Compound, System, Theory, Effective coordination number of Y, Mean bond length of Y [Å], Effective coordination number of Zr, Mean bond length of Zr [Å], Effective coordination number of O, Mean bond length of O [Å]
monoclinic (P21/c) ZrO2 with Y on 6.25% of the cation sites and H on 3.12% of the anion sites, "stress-free, one quasi-random Zr30Y2O62H2 cell", r²SCAN+rVV10, 6.9, 2.244, 6.7, 2.140, 3.4, 2.146